First-principles data

Crystal; System; Functional; Remark; Isotropic hyperfine parameter a for ²⁷Al [MHz]; ²⁷Al dipolar hyperfine coupling b (A∥ = a_iso + 2b) [MHz]
aluminum nitride; pair made of a Ga-for-Al substitution and a N-site vacancy, charge +2, spin 1/2, about Cs symmetry, nucleus: Al with 4 N at 1.88 to 1.89 Å, 3.13 Å from the atom with the most spin; DFT-HSE06; the isotropic part lacks core polarization; 10.8; 0.40